First-principles data

| crystal | symmetry | method | result |
|---|---|---|---|
| AuScZn3 | Imm2, orthorhombic | r2SCAN | Bader volume averaged over Sc sites 11.7 Å³; Bader volume averaged over Au sites 24.0 Å³; Bader volume averaged over Zn sites 15.6 Å³ |
| Cl8Rb3Tl3Zn | R-3m, rhombohedral | r2SCAN+rVV10 | Bader volume averaged over Rb sites 27.7 Å³; Bader volume averaged over Tl sites 32.8 Å³; Bader volume averaged over Zn sites 10.8 Å³; Bader volume averaged over Cl sites 32.7 Å³ |
| AgAuPd3Sr | P-6m2, hexagonal | r2SCAN | Bader volume averaged over Sr sites 18.4 Å³; Bader volume averaged over Pd sites 20.0 Å³; Bader volume averaged over Ag sites 18.1 Å³; Bader volume averaged over Au sites 21.2 Å³ |
| La3Pt2AgIn3 | P-62m | r2SCAN | Bader volume averaged over La sites 22.2 Å³; Bader volume averaged over Pt sites 28.8 Å³; Bader volume averaged over Ag sites 23.1 Å³; Bader volume averaged over In sites 24.6 Å³ |
| VAu2 | Immm | r2SCAN | Bader volume averaged over V sites 10.6 Å³; Bader volume averaged over Au sites 19.7 Å³ |
| FeNbSi2Y2 | P-4m2, tetragonal | r2SCAN | Bader volume averaged over Y sites 17.3 Å³; Bader volume averaged over Nb sites 16.3 Å³; Bader volume averaged over Fe sites 15.0 Å³; Bader volume averaged over Si sites 26.1 Å³ |
| Ti8WSn2 | Immm | r2SCAN | Bader volume averaged over Ti sites 13.7 Å³; Bader volume averaged over W sites 29.4 Å³; Bader volume averaged over Sn sites 30.4 Å³ |
| LaPd3Bi3 | P63/m | r2SCAN+rVV10 | Bader volume averaged over La sites 21.9 Å³; Bader volume averaged over Pd sites 21.1 Å³; Bader volume averaged over Bi sites 28.4 Å³ |